intermetallic MnSn2 (No. 140), double counting: fixed, bands: r2scan, kelvin: 600 by r²SCAN+DMFT at 600 K with a fixed double counting, paramagnetic, with an assumed rate for phonons => DMFT-calculated specific electrical resistance at 600 K 110 μΩ cm, DMFT Seebeck coefficient at 600 K 6 μV/K
SnPTe3 (R-3) by HSE06+D3 => calculated minimum direct energy gap 1.07 eV, ρ_calc 5.77 g/cc, formation energy ΔE_cp relative to the most competing phases 113 meV/atom; vs experiment: SnPTe3 (phase not stated): density 6.18 g/cm³
SnBi2Sb2 (P-3m1) by r²SCAN => ρ_calc 8.18 g/cc, formation energy ΔE_cp relative to the most competing phases 62 meV/atom, cohesion energy 2.54 eV atom⁻¹, density of states at the Fermi level 0.35 per eV per atom
Ti2Ge2N5 (No. 164), spin-orbit: if heavy by phonons alone in r²SCAN, at 300 K => phonon-limited electrical resistivity at 300 K 107.85 μΩ cm, electron λ_mfp (300 K, r2SCAN, any SOC correction applied) 2.6 nm
ZnGa5Al6Nb3O24 (No. 8) by r²SCAN => high-frequency dielectric constant 4.40, wavenumber of the softest optical phonon -70 cm-1, highest Γ-point phonon frequency including LO–TO splitting 855 cm-1, largest principal component of the Born dynamical charge on niobium 13.78 e, highest principal index of refraction 2.43
AuGeSiP3 (Cc) by r²SCAN+rVV10 => shear modulus μ 49 GPa, modulus of elasticity 126 GPa
zinc tantalum nitride (Zn3Ta2N3) (No. 166), (10-11) face by r²SCAN => surface energy σ 1.34 J/m²
zirconium tantalum carbide (ZrTa2C3) (No. 71) by linear response in r²SCAN => λ_ep 0.71